DFT results

- chalcopyrite copper indium ditelluride, +1.5% equibiaxial strain in (100): SevenNet-l3i5 (machine-learned potential) energy relative to the unstrained cell 1.998 meV/atom, mean in-plane stress, positive in tension 0.677 GPa
- TlCe$_{3}$ (Pm$\bar{3}$m, no. 221), +2% equibiaxial strain in (001): DFT-r2SCAN (remark: doubtful) energy relative to the unstrained cell 3.455 meV/atom, mean in-plane stress, positive in tension 1.404 GPa
- GeSc$_{2}$Se$_{2}$Te$_{2}$ (I$\bar{4}$m2, no. 119), +0.75% equibiaxial strain in (001): MACE-MPA-0 (machine-learned potential) energy relative to the unstrained cell 1.242 meV/atom, mean in-plane stress, positive in tension 0.976 GPa
- MoWS$_{3}$Se (P3m1, no. 156), -1.5% equibiaxial strain in (0001): SevenNet-l3i5+D3(BJ) (machine-learned potential) energy relative to the unstrained cell 6.528 meV/atom, mean in-plane stress, positive in tension -3.975 GPa
- Sn$_{2}$ZnCdO$_{6}$ (R3, no. 146), -2.4% equibiaxial strain in (0001): DFT-PBE energy relative to the unstrained cell 14.72 meV/atom, mean in-plane stress, positive in tension -7.648 GPa
- Bi$_{4}$SnTe$_{7}$ (P$\bar{3}$m1, no. 164), +0.75% equibiaxial strain in (0001): GFN1-xTB (tight binding) energy relative to the unstrained cell 0.550 meV/atom, mean in-plane stress, positive in tension 0.395 GPa
- Pr2O3 (P-3m1), -1% uniaxial strain along [0001]: SevenNet-0 (machine-learned potential) energy relative to the unstrained cell 0.432 meV/atom, uniaxial stress, positive in tension -0.885 GPa
- tetragonal SrSnO3 (I4/mcm), -1.5% biaxial strain in the (100) plane: DFT-r2SCAN energy relative to the unstrained cell 6.548 meV/atom, mean in-plane stress, positive in tension -5.079 GPa
- Pb$_{6}$S$_{5}$Se (C2/m, no. 12), +1.5% equibiaxial strain in (100): DFT-PBEsol energy relative to the unstrained cell 3.771 meV/atom, mean in-plane stress, positive in tension 1.546 GPa
- SnSi2O6 (C2), +2.4% biaxial strain in the (010) plane, other dimensions held: MACE-MPA-0 (machine-learned potential) energy relative to the unstrained cell 4.921 meV/atom, mean in-plane stress, positive in tension 2.123 GPa
- TiHfMgO$_{5}$ (Amm2, no. 38), -3% biaxial strain in (100), no Poisson relaxation: SevenNet-0 (machine-learned potential) energy relative to the unstrained cell 29.45 meV/atom, mean in-plane stress, positive in tension -13.42 GPa
- Mg$_{2}$GeSiO$_{6}$ (R3, no. 146), -3.6% equibiaxial strain in (0001): MACE-MPA-0+D3(BJ) (machine-learned potential) energy relative to the unstrained cell 38.58 meV/atom, mean in-plane stress, positive in tension -19.33 GPa
- ZnHgSe$_{2}$ (P3m1, no. 156), -0.8% equibiaxial strain in (0001): DFT-PBE energy relative to the unstrained cell 1.086 meV/atom, mean in-plane stress, positive in tension -0.666 GPa
- AlGaO$_{3}$ (R$\bar{3}$, no. 148), +1.2% equibiaxial strain in (10$\bar{1}$0): DFT-PBE energy relative to the unstrained cell 3.298 meV/atom, mean in-plane stress, positive in tension 4.764 GPa
- ZnMg$_{2}$O$_{3}$ (P$\bar{3}$m1, no. 164), +1% [0001] uniaxial strain: DFT-PBE energy relative to the unstrained cell 0.781 meV/atom, uniaxial stress, positive in tension 2.825 GPa
- Cu$_{7}$InO$_{4}$ (C2/m, no. 12), +2.25% equibiaxial strain in (001): DFT-PBEsol energy relative to the unstrained cell 1.579 meV/atom, mean in-plane stress, positive in tension 0.833 GPa
- W$_{3}$CsCl$_{9}$ (P$\bar{3}$, no. 147), -1.6% equibiaxial strain in (0001): DFT-r2SCAN energy relative to the unstrained cell 1.889 meV/atom, mean in-plane stress, positive in tension 0.237 GPa
- titanium orthosilicate (TiSiO$_{4}$) (P$\bar{6}$m2, no. 187), +1% [1$\bar{1}$00] uniaxial strain: PET-OMAD-S (machine-learned potential) energy relative to the unstrained cell 0.455 meV/atom, uniaxial stress, positive in tension 0.743 GPa
- molybdic anhydride (MoO$_{3}$), 2D sheet, +0.75% equibiaxial in-plane strain: PET-OMAD-S (machine-learned potential) energy relative to the unstrained cell 0.969 meV/atom, mean in-plane stress, positive in tension 1.127 N/m
- SnGeO$_{4}$ (P2$_{1}$/c, no. 14), +1.5% biaxial strain in (100), no Poisson relaxation: DFT-PBE (remark: doubtful) energy relative to the unstrained cell 5.311 meV/atom
- thallium monobromide (TlBr), 2D sheet, +3.2% equibiaxial in-plane strain: PW91 energy relative to the unstrained cell 7.820 meV/atom, mean in-plane stress, positive in tension 0.702 N/m
- NbV$_{2}$TiO$_{8}$ (Cmm2, no. 35), -2% [001] uniaxial strain: PET-OMat-S (machine-learned potential) energy relative to the unstrained cell 3.448 meV/atom, uniaxial stress, positive in tension -5.112 GPa
- MoTiSe$_{4}$ (P$\bar{6}$m2, no. 187), under uniaxial strain of +2% in the [0001] direction, other dimensions fixed: DFT (LDA) energy relative to the unstrained cell 0.981 meV/atom, uniaxial stress, positive in tension 0.805 GPa
- GaAlAs2 (R3m), -0.8% biaxial strain in the (0001) plane: MACE-MPA-0 (machine-learned potential) energy relative to the unstrained cell 1.503 meV/atom, mean in-plane stress, positive in tension -1.295 GPa
- tetragonal dimanganese antimonide (P4/nmm, no. 129), +3% [001] uniaxial strain: PET-OMat-S (machine-learned potential) energy relative to the unstrained cell 6.677 meV/atom, uniaxial stress, positive in tension 3.994 GPa
- cubic barium metatitanate, -3% [111] uniaxial strain: rigid-ion Morse (force field) energy relative to the unstrained cell 11.54 meV/atom, uniaxial stress, positive in tension -9.658 GPa
- MoWCd$_{2}$O$_{8}$ (P2, no. 3), +1.2% [001] uniaxial strain: DFT-PBE energy relative to the unstrained cell 0.815 meV/atom, uniaxial stress, positive in tension 1.631 GPa
- Bi3Se4 (R-3m), +0.8% uniaxial strain along [1-100]: DFT (LDA) (remark: doubtful) energy relative to the unstrained cell -0.063 meV/atom
- IrCoNi2Si4 (Pm), -1.2% biaxial strain in the (001) plane: PET-MAD-S 1.6 (machine-learned potential) energy relative to the unstrained cell 3.582 meV/atom, mean in-plane stress, positive in tension -3.900 GPa
- Sn$_{2}$GePb (P3m1, no. 156), under uniaxial strain of -3% in the [0001] direction, other dimensions fixed: rev-vdW-DF2 (remark: doubtful) energy relative to the unstrained cell 7.112 meV/atom
- MgCuP (Pnma), +1.5% shear strain between [100] and [001]: DFT-r2SCAN energy relative to the unstrained cell 0.626 meV/atom, shear stress 0.907 GPa
- AlInSb$_{2}$ (P3m1, no. 156), -1.5% equibiaxial strain in (0001): PET-OMAD-S (machine-learned potential) energy relative to the unstrained cell 4.191 meV/atom, mean in-plane stress, positive in tension -1.434 GPa